Simulation summary

Calculations on hafnium replacing niobium (next to 3 C) in monoclinic Nb4CN (space group P2_1/m) (doped with 6.25% hafnium) with r2SCAN yield an average DOS within approximately ±0.4 eV of the Fermi level of 0.405 states/eV per atom.
With PBE+D3(BJ), we obtain for bromine replacing sulfur (next to 3 Zr) in hexagonal zirconium molybdenum sulfide ZrMoS4 (space group P-6m2) (on 1 of 16 sublattice sites) (remark: doubtful) an average DOS within approximately ±0.4 eV of the Fermi level of 0.267 states/eV per atom.
Calculations on trigonal hafnium zirconium titanium nitride HfZrTiN3 (space group P3m1) with LDA yield an average DOS within approximately ±0.4 eV of the Fermi level of 0.337 states/eV per atom.
With r2SCAN, we obtain for manganese on a lattice site in β-Co (on 1 of 27 sublattice sites) an average DOS within approximately ±0.4 eV of the Fermi level of 0.718 states/eV per atom, a spin polarization near EF of -61.03 %, a total spin moment ms of the cell of 51.81 Bohr magnetons and a highest spin magnetic moment among all atomic sites of 3.414 Bohr magnetons.
With LDA, we obtain for the neutral carbon vacancy (site 5 of 6) in monoclinic ordered Sn0.5Si3.5GeC3 (space group Pm) (periodic cell with 32 atoms) an average DOS within approximately ±0.4 eV of the Fermi level of 0.113 states/eV per atom.
With PBEsol, we obtain for the neutral molybdenum vacancy in trigonal MoSi4C5 (space group P3m1) (periodic cell with 40 atoms) an average DOS within approximately ±0.4 eV of the Fermi level of 0.177 states/eV per atom.
With LAK, we obtain for Mo (space group Im-3m) an average DOS within approximately ±0.4 eV of the Fermi level of 0.562 states/eV per atom.
Calculations on Ge2SiC (space group P-4m2) with r2SCAN yield an average DOS within approximately ±0.4 eV of the Fermi level of 0.055 states/eV per atom.
With PBE, we obtain for monoclinic intermetallic MgAl5 (space group C2/m) an average DOS within approximately ±0.4 eV of the Fermi level of 0.404 states/eV per atom.
With PBEsol, we obtain for a neutral aluminum-on-gallium antisite defect in cubic ordered Mo3Ga0.5Al0.5 (space group Pm-3) (periodic cell with 32 atoms) an average DOS within approximately ±0.4 eV of the Fermi level of 0.434 states/eV per atom.
With PBE, we obtain for nitrogen replacing carbon (next to 6 Zr) in rhombohedral hafnium zirconium tungsten carbide Hf2Zr2WC5 (space group R-3m) (doped with 20% nitrogen) an average DOS within approximately ±0.4 eV of the Fermi level of 0.264 states/eV per atom.
Calculations on neutral hydrogen in an interstitial position in orthorhombic niobium tungsten molybdenum sulfide NbWMo2S8 (space group Pmm2) (periodic cell with 24 atoms) with r2SCAN+D3(BJ) yield an average DOS within approximately ±0.4 eV of the Fermi level of 0.183 states/eV per atom.
Calculations on monoclinic tungsten phosphide WP2 (space group C2/m) with r2SCAN yield an average DOS within approximately ±0.4 eV of the Fermi level of 0.295 states/eV per atom.
Calculations on rhombohedral manganese copper nitride Mn3CuN (space group R-3m) with PBE (remark: not the ground state) yield an average DOS within approximately ±0.4 eV of the Fermi level of 1.099 states/eV per atom, a spin polarization near EF of -7.47 % and a highest spin magnetic moment among all atomic sites of 1.549 Bohr magnetons. As measured, Mn3CuN (tetragonal, P4/mmm) has an ordered moment of 1.12 μB (for Mn, Mn III site, approximate).
Calculations on gray As (space group R-3m) with PBEsol+D3(BJ) (remark: doubtful) yield an average DOS within approximately ±0.4 eV of the Fermi level of 0.118 states/eV per atom.
Calculations on the neutral oxygen vacancy in tetragonal yttrium bismuth oxide Y2BiO2 (space group I4/mmm) (periodic cell with 25 atoms) with r2SCAN yield an average DOS within approximately ±0.4 eV of the Fermi level of 0.226 states/eV per atom.
With PBE+D4, we obtain for Br substituting for Te (next to 1 Ag, 1 Al and 2 Cd) in AgCd2AlTe4 (space group Pmm2) (1 in 16) an average DOS within approximately ±0.4 eV of the Fermi level of 0.087 states/eV per atom.
With PBE, we obtain for monoclinic HfTa2Ge4Si2 (space group P2) an average DOS within approximately ±0.4 eV of the Fermi level of 0.255 states/eV per atom.
With PBE, we obtain for a neutral Si vacancy in ZrRuNiSi2 (space group I-4m2) (25-atom cell) an average DOS within approximately ±0.4 eV of the Fermi level of 0.608 states/eV per atom.
Calculations on boron replacing carbon in trigonal niobium carbide Nb2C (space group P-3m1) (on 1 of 9 sublattice sites) with PBEsol yield an average DOS within approximately ±0.4 eV of the Fermi level of 0.551 states/eV per atom.
Calculations on a neutral antimony-on-indium antisite defect in orthorhombic In2Ga4P3Sb3 (space group Pmm2) (periodic cell with 24 atoms) with PBEsol yield an average DOS within approximately ±0.4 eV of the Fermi level of 0.181 states/eV per atom.
With LDA, we obtain for hexagonal molybdenum nitride MoN (space group P6_3/mmc) an average DOS within approximately ±0.4 eV of the Fermi level of 0.403 states/eV per atom.
Calculations on cubic ordered Zr0.75Ti0.25C (space group Pm-3m) with r2SCAN yield an average DOS within approximately ±0.4 eV of the Fermi level of 0.140 states/eV per atom.
Calculations on Nb substituting for V in MoVS4 (space group P-6m2) (1 in 4) with LDA yield an average DOS within approximately ±0.4 eV of the Fermi level of 0.385 states/eV per atom, a spin polarization near EF of -4.47 %, a total spin moment ms of the cell of 1.008 Bohr magnetons and a highest spin magnetic moment among all atomic sites of 0.277 Bohr magnetons.
Calculations on neutral nitrogen in an interstitial position in L12 ScAl3 (periodic cell with 32 atoms) with PBEsol yield an average DOS within approximately ±0.4 eV of the Fermi level of 0.354 states/eV per atom.
With PBE, we obtain for neutral carbon in an interstitial position in tetragonal lithium cobalt arsenide LiCoAs (space group P4/nmm) (periodic cell with 24 atoms) an average DOS within approximately ±0.4 eV of the Fermi level of 0.573 states/eV per atom, a spin polarization near EF of 8.72 %, a total spin moment ms of the cell of 1.317 Bohr magnetons and a highest spin magnetic moment among all atomic sites of 0.233 Bohr magnetons.
With PBE, we obtain for iron replacing ruthenium (next to 8 Al and 2 Co) in tetragonal intermetallic Ru2CoCuAl8 (space group P4/mmm) (on 1 of 8 sublattice sites) an average DOS within approximately ±0.4 eV of the Fermi level of 0.415 states/eV per atom.
With PBE, we obtain for cadmium replacing indium in hexagonal ordered Hf2In0.5Al0.5C (space group P-6m2) (on 1 of 4 sublattice sites) an average DOS within approximately ±0.4 eV of the Fermi level of 0.339 states/eV per atom.
With vdW-DF2, we obtain for indium replacing zinc (8-fold site) in tetragonal intermetallic V4Zn5 (space group I4/mmm) (doped with 6.67% indium) (remark: doubtful: the average over energy may be far from the value at the Fermi level itself, and can even change the other way) an average DOS within approximately ±0.4 eV of the Fermi level of 0.633 states/eV per atom.
Calculations on sulfur replacing chlorine in hexagonal zirconium chloride ZrCl3 (space group P6_3/mcm) (on 1 of 18 sublattice sites) with r2SCAN (remark: doubtful) yield an average DOS within approximately ±0.4 eV of the Fermi level of 0.099 states/eV per atom.
With PBEsol, we obtain for Sn substituting for Ga in LiGaTe2 (space group R3m) (1 in 7) an average DOS within approximately ±0.4 eV of the Fermi level of 0.153 states/eV per atom.
Calculations on tantalum replacing hafnium in rhombohedral intermetallic Hf2Zr3Al (space group R32) (on 1 of 8 sublattice sites) with LAK yield an average DOS within approximately ±0.4 eV of the Fermi level of 0.710 states/eV per atom.